Calculated properties

CsNaHgS2 (space group Cmme), Li substituting for Hg, 1 in 6 by HISS (remark: doubtful: the run may have ended in a false, metastable or unconverged electronic or spin state) → calculated widest gap in the density of states around EF 3.052 eV, calculated highest occupied to lowest unoccupied eigenvalue gap 0.000 eV
Cu2ZnSiSSe3 (space group P1), neutral Se vacancy (site 1 of 2), 40-atom cell by HSE06 (remark: doubtful) → calculated widest gap in the density of states around EF 1.112 eV
Sn2Ge2STe3 (space group R3m) by r2SCAN → calculated widest gap in the density of states around EF 0.480 eV, calculated highest occupied to lowest unoccupied eigenvalue gap 0.480 eV
ScAlN2 (space group Pm) by HSE06 → calculated widest gap in the density of states around EF 4.452 eV, calculated highest occupied to lowest unoccupied eigenvalue gap 4.452 eV